First-principles data

When cyclo[C(CH(CH3)2)CHCC(CH3)(O)CHCH]* → cyclo[C(CH(CH2)(CH3))CHCC(CH3)(O)CHCH]* + H* on Ru(10-15) is calculated with r2SCAN+rVV10//rev-vdW-DF2 (remark: the same calculation in rev-vdW-DF2 missed its lab check), the activation energy from the adsorbed reactant is 0.36 eV.
When the elementary step CHC(O)CF(O)O* + * → CHC(O)CFO* + O* on Cu(111) is calculated with optB88-vdW//rev-vdW-DF2 (remark: the same calculation in rev-vdW-DF2 missed its lab check), the activation energy from the adsorbed reactant is 0.28 eV.
When the elementary step NH2NH* + * → NHNH* + H* on Mo(321) is calculated with optB88-vdW//rev-vdW-DF2 (remark: the same calculation in rev-vdW-DF2 missed its lab check), the activation energy from the adsorbed reactant is 0.88 eV.
We ran RPBE//rev-vdW-DF2 on the dissociation step *AlH(CH3) → *AlH + *CH3 on the (110) facet of NiAl terminated by both Al and Ni and found that its activation energy from the adsorbed reactant is 1.24 eV.
When CH2NHC* → CH2NC* + H* on the Si-terminated CoSi2(111) surface is calculated with optB88-vdW//rev-vdW-DF2 (remark: the same calculation in rev-vdW-DF2 missed its lab check), the activation energy from the adsorbed reactant is 1.36 eV.
When CH3C(C)O* dissociation into CH3CO* and C* on Rh(111) is calculated with rev-vdW-DF2 (remark: this method missed its lab check), the activation energy from the adsorbed reactant is 0.60 eV.
When the reaction SiH2Cl2* → SiHCl2* + H* on Si-terminated ZrSi2(021) (axes c < a < b) is calculated with optB88-vdW//rev-vdW-DF2 (remark: the same calculation in rev-vdW-DF2 missed its lab check), the activation energy from the adsorbed reactant is 0.14 eV and the saddle-point energy with respect to the gaseous reactant is -0.37 eV.
When the reaction CH2C(CH)OH* → CH2C(CH)O* + H* on Ni(111) is calculated with optB88-vdW//rev-vdW-DF2 (remark: the same calculation in rev-vdW-DF2 missed its lab check), the activation energy from the adsorbed reactant is 0.97 eV.
When CH3CH(CH3)CH3* → CH3CH(CH2)CH3* + H* on the Al-terminated RuAl(100) surface is calculated with RPBE//rev-vdW-DF2 (remark: the reactant is unbound in this method, so this means little), the activation energy from the adsorbed reactant is 1.74 eV.
When opening of the adsorbed cyclo[CCCHCHCH] ring into CCHCHCHC* on Al-terminated Al3Ta(110) is calculated with optB88-vdW//rev-vdW-DF2 (remark: the same calculation in rev-vdW-DF2 missed its lab check), the activation energy from the adsorbed reactant is 0.73 eV.
When the bond scission of adsorbed SiBr2CH3 that gives CH3* and SiBr2* on Si-terminated C54-type TiSi2(111) is calculated with RPBE//rev-vdW-DF2, the activation energy from the adsorbed reactant is 0.86 eV.
When the reaction Ir(EtCp)(cod)* → Ir(cyclo[CCH2CH2CHCHCH2CH2CH])(EtCp)* + H* on Ir(111) precovered with 1.2 (EtCp) per nm² (1.61 nm² cell, cod: 1,5-cyclooctadiene) is calculated with RPBE//rev-vdW-DF2 (remark: the reactant is unbound in this method, so this means little), the activation energy from the adsorbed reactant is 1.02 eV.